trigonal lanthanum iron aluminum silicide La3FeAl3Si2 in P31m, substitutional As on the Si site, substituted fraction x = 1/6 | PET-MAD-S 1.6 (machine-learned potential) | substitution energy: -1.23 eV
orthorhombic titanium silicide TiSi in Cmcm, neutral interstitial O atom, 24-atom supercell, Ti-rich conditions | BEEF-vdW (remark: doubtful: it includes the strain energy of another functional's geometry) | formation enthalpy: -1.22 eV
trigonal GeBrAt in P3m1, neutral vacant Ge site, 27-atom supercell | HLE17 | calculated widest band gap in the vicinity of the Fermi level: 2.461 eV | calculated electronic gap between occupied and empty levels: 0.000 eV
orthorhombic intermetallic NbW6Mo in Cmmm | r²SCAN | electronic DOS in a window of about ±0.4 eV centered on the Fermi energy: 0.391 states/eV per atom
monoclinic palladium germanide Pd5Ge(110) surface in C2/m, 8.9 Å thick | PET-MAD-S 1.6 (machine-learned potential) | surface energy per unit area: 1.42 J/m^2
trigonal HfSTe in P3m1, atomically thin sheet, number of layers: 1 | r2SCAN+D3(BJ) | valence band maximum below the vacuum level: 4.82 eV
face-centered cubic Ag, substitutional Pb, substituted fraction x = 1/27 | SOGGA (remark: doubtful) | electronic DOS in a window of about ±0.4 eV centered on the Fermi energy: 0.281 states/eV per atom
Rb2NiCl5 in I4mm, (100) surface, 14.1 Å film | LDA | magnetic moment: 0.12 μB/atom